DFT results

SevenNet-l3i5 (machine-learned potential) run on HfTaSeTeS2 (Pm) (remark: doubtful: it includes the strain energy of another functional's geometry) finished: E_mix (ref. HfTaSeTe3 and HfTaSeS3, both Pm) = 13.20 meV per atom